First-principles data

We ran r2SCAN on Mg substituting for Ag (next to 12 Ag) in NiAg7 in Fm-3m (1 in 28) and found that its unit cell dimension a is 8.066 Å, its average distance from the dopant site to its 12 nearest neighbors is 2.847 Å and its volumetric strain based on volume per atom is 0.076 %.
We ran HSE06 on AlCrGa2O6 in No. 146 and found that its theoretical bandgap energy is 4.77 eV.
When CuBiS2 in Fdd2 is calculated with HSE06, the theoretical bandgap energy is 1.04 eV. Experiment gives CuBiS2 (Pnma) a band gap of 1.65 eV (approximate value).
When Se substituting for P (Se_{P}) in wurtzite-derived Zn2PN3 (1 in 6) is calculated with HSE06, the unit cell dimension a is 9.354 Å, the unit-cell edge length b is 5.453 Å, the cell length c is 5.073 Å, the average distance from the dopant site to its 4 nearest neighbors is 1.902 Å and the volumetric strain based on volume per atom is 2.899 %.
When the (10-10) surface of Co5Mo in No. 189 (7.5 Å film) is calculated with LDA, the theoretical bandgap energy is 0.00 eV.
When a neutral Ga vacancy defect (Vac_{Ga}) (site 2 of 2) in Ga3Sc9O2 in No. 164 (28-atom cell) is calculated with PBEsol, the density of states within about 0.4 eV of the Fermi energy is 0.931 states/eV per atom.
We ran LDA on a neutral As vacancy defect (Vac_{As}) in Mn2PAs in No. 31 (32-atom cell, from the pure elements) (remark: doubtful: it includes the strain energy of another functional's geometry) and found that its defect formation energy is 3.10 eV.
When SnCu2Te3 in No. 8 is calculated with LDA, the density of states within about 0.4 eV of the Fermi energy is 0.224 states/eV per atom.
We ran r2SCAN on W7CrB8 in No. 5 and found that its V/N is 10.1 Å³ per atom.
We ran TASK on a two-dimensional (2D) nanosheet of TaInOBr4 in No. 5 (1 layer) and found that its IP is 6.46 eV.
We ran rMS-RPBEl on a neutral W vacancy defect (Vac_{W}) in MoWTa2 in No. 225 (32-atom cell) and found that its density of states within about 0.4 eV of the Fermi energy is 0.777 states/eV per atom.
When As substituting for Sb (As_{Sb}) (5-fold site) in Ti2CuSb3 in No. 115 (1 in 12) is calculated with HSE06, the density of states within about 0.4 eV of the Fermi energy is 0.457 states/eV per atom.